InGaZnO4 in the amorphous state, Ga atom (bonded to 6 O at 1.92 to 2.09 Å), no defects, quench #4 | HSE06 on r2SCAN geometries (remark: such values missed their lab check; a learned potential made the glass) | C_Q (e²qQ/h) of ⁷¹Ga: 14.0 MHz
Ga2O3 in the amorphous state, Ga atom (with a share of the trapped electrons; neighbours O at 1.89, 1.95 and 1.96 Å; nearest metal Ga at 2.42 Å; 3.6 Å from the defect) at interstitial H (charge -1; as a hydroxyl; nearest metals Ga at 2.6 Å, Ga at 2.6 Å, Ga at 2.8 Å, Ga at 2.9 Å and Ga at 3.1 Å) | HSE06 on r2SCAN geometries (remark: such values missed their lab check; a learned potential made the glass; metals trap two of the electrons, and in HSE06 such forms are almost never as stable as charge +1; includes a lasting rearrangement of the glass) | C_Q (e²qQ/h) of ⁷¹Ga: -27.4 MHz | asymmetry parameter η of the electric field gradient tensor: 0.36
amorphous 2:2:1 indium-gallium-zinc oxide, Ga atom (bonded to 4 O at 1.81 to 1.89 Å), no defects, quench #5 | r2SCAN with semicore states (remark: such values missed their lab check; a learned potential made the glass) | C_Q (e²qQ/h) of ⁷¹Ga: 7.2 MHz
amorphous 4:2:3 indium-gallium-zinc oxide, Ga atom (bonded to 4 O; 3.15 Å from the defect) at an O vacancy holding one H (charge -1; as H on metal; the missing O was bonded to 2 In and 1 Ga; nearest metals In at 1.9 Å, In at 2.1 Å, Ga at 2.9 Å, In at 3.1 Å and Ga at 3.2 Å) | HSE06 on r2SCAN geometries (remark: such values missed their lab check; a learned potential made the glass; it may ionize in a larger cell; metals trap two of the electrons, and in HSE06 such forms are almost never as stable as charge +1; includes a lasting rearrangement of the glass; the sign means little, as η is near 1) | C_Q (e²qQ/h) of ⁷¹Ga: -17.4 MHz
amorphous 2:1:2 indium-gallium-zinc oxide, Ga atom (bonded to 5 O; 3.26 Å from the defect) at interstitial H (charge +1; as a hydroxyl; nearest metals Ga at 2.3 Å, Ga at 2.5 Å, Zn at 2.7 Å, Ga at 3.3 Å and In at 3.3 Å) | HSE06 on r2SCAN geometries (remark: such values missed their lab check; a learned potential made the glass; includes a lasting rearrangement of the glass) | C_Q (e²qQ/h) of ⁷¹Ga: 26.0 MHz
amorphous In-Ga oxide (In:Ga = 1:5), Ga atom (bonded to 5 O; to 6 O without the defect; 2.28 Å from the defect) at an O vacancy holding one H (charge +1; as H on metal; the missing O was bonded to 3 Ga; nearest metals Ga at 1.8 Å, Ga at 2.2 Å, Ga at 2.3 Å, Ga at 2.8 Å and Ga at 3.4 Å) | LAK on r2SCAN geometries (remark: such values missed their lab check; a learned potential made the glass) | C_Q (e²qQ/h) of ⁷¹Ga: -20.8 MHz
amorphous InGaO_x (In/Ga = 1/1), Ga atom (bonded to 5 O at 1.88 to 1.98 Å), no defects, quench #1 | HSE06 on r2SCAN geometries (remark: such values missed their lab check; a learned potential made the glass) | C_Q (e²qQ/h) of ⁷¹Ga: 7.8 MHz
amorphous 2:3:1 indium-gallium-zinc oxide, Ga atom (bonded to 4 O; to 5 O without the defect; 1.90 Å from the defect) at an O vacancy (charge +2; the missing O was bonded to 1 In, 2 Ga and 1 Zn; nearest metals Ga at 1.9 Å, Ga at 2.2 Å, Zn at 2.3 Å, In at 2.7 Å and Ga at 3.0 Å) | HSE06 on r2SCAN geometries (remark: such values missed their lab check; a learned potential made the glass) | C_Q (e²qQ/h) of ⁷¹Ga: -22.1 MHz
amorphous 1:4:1 indium-gallium-zinc oxide, Ga atom (bonded to 5 O; 3.03 Å from the defect) at an O vacancy holding one H (charge -1; as H on metal; the missing O was bonded to 1 In and 2 Ga; nearest metals Ga at 1.4 Å, In at 1.9 Å, Ga at 2.1 Å, In at 3.4 Å and Ga at 3.5 Å) | LAK on r2SCAN geometries (remark: such values missed their lab check; a learned potential made the glass; metals trap two of the electrons, and in HSE06 such forms are almost never as stable as charge +1) | C_Q (e²qQ/h) of ⁷¹Ga: -7.9 MHz